Computed values

When orthorhombic Pd5Ag2Au (Cmmm) is calculated with rVV10 (remark: doubtful: it includes the strain energy of another functional's geometry), the mixing enthalpy with respect to Cmmm Pd5Ag3 and Cmmm Pd5Au3 is -2.655 meV per atom.